DFT results

* BaZr4(PO4)6 in R-3: HSE calculated min. direct gap 6.46 eV
* SrCa5O6 in C2/m: PBE0 calculated min. direct gap 6.22 eV, calculated band-gap energy (incl. SOC) 5.92 eV, D_calc 3.70 g/cm^3, ΔE vs. competing phases 18 meV per atom
* TbBiO3 in R3c: HSE (remark: 4f levels left out) calculated min. direct gap 4.71 eV, calculated band-gap energy (incl. SOC) 4.16 eV
* BiAuS2 in P3m1: HSE calculated min. direct gap 0.83 eV
* Ge2IrReS2 in Pm: r²SCAN+rVV10 calculated min. direct gap 0.50 eV
* ilmenite-type ZnTiO3 in R-3: HSE calculated min. direct gap 4.88 eV, D_calc 5.19 g/cm^3, ΔE vs. competing phases 25 meV per atom; vs observed: band gap 3.1 eV, density 5.16 g/cm³
* CoTaO4 in P-421m: HSE calculated min. direct gap 3.55 eV
* COF2 in Cmcm: HSE calculated min. direct gap 8.09 eV